First-principles data

monoclinic Lu$_{10}$Li$_{10}$O$_{19}$ (space group P2) by r²SCAN → formation energy per atom -3.08 eV/atom
monoclinic NiCaSr (space group P2$_1$/m) by r²SCAN+rVV10 → formation energy per atom -0.02 eV/atom